Formula  System  Method  Remark  Result
3-hexyne adsorbed on dried amorphous SiO2, with strained, exposed Si and 1.4 free OH per nm²  coverage 0.69 per nm², intact  RPBE-D3//r²SCAN+rVV10  the same calculation in r2SCAN+rVV10 missed its lab check; one small patch, and a learned potential made the glass; the surface is metastable, as it has a lower form; at best metastable, as a reacted form is lower in r2SCAN+rVV10  E_slab+ads − E_slab − E_ads,free -0.79 eV
adsorbed InCl3 on a fluorinated α-Al2O3 (0001) surface carrying 15.3 bridging F atoms per nm²  molecularly adsorbed at 0.73 per nm²  HSE06-D3//r²SCAN+rVV10  not checked against measurements; counts from the monomer, though the vapour can be largely dimers  E_slab+ads − E_slab − E_ads,free -0.61 eV
COS adsorbed on the clean Rh(111) surface  molecularly adsorbed at 1.01 per nm²  rev-vdW-DF2  the same calculation in r2SCAN+rVV10 missed its lab check; at best metastable, as a reacted form is lower in r2SCAN+rVV10  E_slab+ads − E_slab − E_ads,free -0.68 eV
Hf(MeCp)2Me(OMe) adsorbed on bare Cu(111)  molecularly adsorbed at 0.67 per nm²  rev-vdW-DF2  the same calculation in r2SCAN+rVV10 missed its lab check  E_slab+ads − E_slab − E_ads,free -0.91 eV
Ir(EtCp)(CO)2 adsorbed on Ir(111)  -  rev-vdW-DF2  this method missed its lab check  chemisorption or physisorption energy (negative if bound) -3.63 eV; energy of formation from Ir(s), CH4(g), H2O(g) and H2(g) 7.78 eV
SiHMe3 adsorbed on bare TiN(100)  molecularly adsorbed at 0.86 per nm²  vdW-DF2  the same calculation in r2SCAN+rVV10 missed its lab check  E_slab+ads − E_slab − E_ads,free -0.53 eV
SiHCl3 on an unpassivated Si0.5Ge0.5(100) film surface, buckled dimers, primitive (2×2) reconstruction  molecularly adsorbed at 0.82 per nm²  r²SCAN+rVV10  this method missed its lab check; one random arrangement of the alloy; at best metastable, as a reacted form is lower in r2SCAN+rVV10  E_slab+ads − E_slab − E_ads,free -0.45 eV
AlMe2(OiPr) adsorbed on bare rutile TiO2(110)  coverage 0.87 per nm², intact  RPBE-D3//r²SCAN+rVV10  not checked against measurements; depends on the slab's thickness; counts from the monomer, though the vapour can be largely dimers; at best metastable, as a reacted form is lower in r2SCAN+rVV10  E_slab+ads − E_slab − E_ads,free -2.40 eV
SiH4 adsorbed on Mo(110) precovered with 8.9 Cl per nm²  1.12 nm² cell  optB88-vdW//rev-vdW-DF2  the same calculation in rev-vdW-DF2 missed its lab check on clean surfaces; an adsorbed state may be short-lived; it may split as it lands  chemisorption or physisorption energy (negative if bound) -0.25 eV
Hf(NMe2)4 adsorbed on Ru(0001), with a full layer of H in fcc hollows  molecularly adsorbed at 0.99 per nm²  RPA@PBEsol//r²SCAN+rVV10  not checked against measurements; partly dissociated, with a bond stretched by over 18%; a bond of the surface opens  E_slab+ads − E_slab − E_ads,free -1.36 eV
CH4 on freestanding 1L-WS2  molecularly adsorbed at 0.72 per nm²  RPBE-D3//r²SCAN+rVV10  not checked against measurements  E_slab+ads − E_slab − E_ads,free -0.15 eV
SiH2(NMe2)2 adsorbed on amorphous HfO2 with 6.7 OH per nm²  coverage 0.84 per nm², intact  rev-vdW-DF2//r²SCAN+rVV10  not checked against measurements; one small patch, and a learned potential made the glass  E_slab+ads − E_slab − E_ads,free -0.88 eV
hexafluorobutadiene adsorbed on hydroxylated monoclinic ZrO2(-111), with 4.5 bridging OH per nm²  molecularly adsorbed at 0.75 per nm²  r²SCAN+rVV10  not checked against measurements  E_slab+ads − E_slab − E_ads,free -1.37 eV
acetic acid adsorbed on bare Si(100), with buckled dimers (p(2×2))  coverage 0.85 per nm², intact  rev-vdW-DF2//r²SCAN+rVV10  the same calculation in r2SCAN+rVV10 missed its lab check  E_slab+ads − E_slab − E_ads,free -1.38 eV
TiCl4 adsorbed on Cl-terminated Ge(100)-(2×1) with one Cl per dimer atom  molecularly adsorbed at 0.78 per nm²  ωB97M-V//r²SCAN+rVV10  not checked against measurements  E_slab+ads − E_slab − E_ads,free -0.33 eV
PH3 adsorbate on bixbyite In2O3(111) bearing 3.4 bridging F per nm² from fluorination  molecularly adsorbed at 0.56 per nm²  HSE06-D3//r²SCAN+rVV10  not checked against measurements  E_slab+ads − E_slab − E_ads,free -0.91 eV
PH3 adsorbed on β-Si3N4(0001) with 6.0 F and 6.0 NH per nm²  coverage 0.67 per nm², intact  HSE06-D3//r²SCAN+rVV10  not checked against measurements  E_slab+ads − E_slab − E_ads,free -0.36 eV
TiBr4 adsorbate on Al3Ti(110), Al-terminated  -  r²SCAN+rVV10//rev-vdW-DF2  the same calculation in rev-vdW-DF2 missed its lab check; may include the slab's own magnetism; the program warned about an electronic state  chemisorption or physisorption energy (negative if bound) -2.47 eV; formation energy with Ti(s), HBr(g) and H2(g) as reference states -7.64 eV
H2S on hydroxylated h-La2O3(0001) (10.0 OH/nm²)  molecularly adsorbed at 0.83 per nm²  r²SCAN+rVV10  not checked against measurements; one of several forms of this termination; the surface is metastable, as it has a lower form; at best metastable, as a reacted form is lower in r2SCAN+rVV10  E_slab+ads − E_slab − E_ads,free -0.54 eV
CH3NH2_ads on tungsten (110)  -  rev-vdW-DF2  this method missed its lab check  chemisorption or physisorption energy (negative if bound) -1.39 eV; formation energy relative to CH4(g), NH3(g) and H2(g) -0.35 eV
SiCl4 adsorbed on freestanding monolayer h-BN  molecularly adsorbed at 0.74 per nm²  r²SCAN+rVV10  not checked against measurements  E_slab+ads − E_slab − E_ads,free -0.36 eV